Calculated properties

Task: estimate the r2SCAN result for Mo$_{8}$YbEu$_{4}$Cs$_{3}$O$_{32}$ (space group P1).
Answer: formation energy from the elements -2.6 eV/atom

Task: estimate the r2SCAN+rVV10 result for Pr$_{2}$CoSn$_{4}$ intermetallic (space group Amm2).
Answer: formation energy from the elements -0.6 eV/atom

Q: What does r2SCAN give for Mn2FeB2 (space group Cmmm)?
A: The formation energy from the elements is -0.3 eV/atom.

Q: What does r2SCAN give for CaNi$_{4}$C (calcium nickel carbide) (space group Cmcm)?
A: The formation energy from the elements is 0.3 eV/atom.

Task: estimate the r2SCAN result for WGe$_{63}$ (tungsten germanide) (space group P-43m).
Answer: formation energy from the elements 0.1 eV/atom

Q: What does r2SCAN give for Al$_{4}$CdAs$_{4}$S (space group Cm)?
A: The formation energy from the elements is -0.7 eV/atom.

Q: What does r2SCAN+rVV10 give for LiPt$_{2}$Te$_{3}$ (lithium platinum telluride) (space group P-3m1)?
A: The formation energy from the elements is -0.5 eV/atom.

Task: estimate the r2SCAN+U result for PbNi$_{7}$Al$_{16}$O$_{32}$ (lead nickel aluminum oxide) (space group Cm).
Answer: formation energy from the elements -2.7 eV/atom

Task: estimate the r2SCAN result for Be$_{31}$NiO$_{32}$ (beryllium nickel oxide) (space group Fmm2).
Answer: formation energy from the elements -2.9 eV/atom

Task: estimate the r2SCAN result for Cd$_{3}$SeS$_{2}$ (space group Cmc2$_{1}$).
Answer: formation energy from the elements -0.8 eV/atom

Task: estimate the r2SCAN+rVV10 result for Pb$_{4}$(CO$_{3}$)I$_{6}$·H$_{2}$O (space group P2$_{1}$/m).
Answer: formation energy from the elements -1.0 eV/atom

Task: estimate the r2SCAN result for Ga$_{2}$BeSiN$_{4}$ (space group I-4).
Answer: formation energy from the elements -1.0 eV/atom